AgBa24Mo7O48 in P-1 / r²SCAN / calculated band gap 0.0 eV
AlSbTe in Pnma / HSE / calculated band gap 1.4 eV